DFT results

formula	space group	functional	colour CIELAB (L*)	colour CIELAB (a*)	colour CIELAB (b*)	colour CIELAB (C*)
Pd₂RhS₂	Ibam	r2SCAN meta-GGA	79	-1	2	2
HfInSe₂	R3m	r²SCAN+rVV10	67	-9	-3	10
FeMn	P4/mmm	r2SCAN meta-GGA	80	0.00	-1	1
CHf₃P	Cmcm	r2SCAN meta-GGA	75	2	6	6
Y3Sc4Rh4	Immm	r2SCAN meta-GGA	74	1	3	4
CaCuN	P4/mmm	r2SCAN meta-GGA	61	1	2	3
Ga₄Pd	P4̄2₁c	r2SCAN meta-GGA	88	1	1	2
NiSr₃	Cmcm	r²SCAN+rVV10	82	2	3	3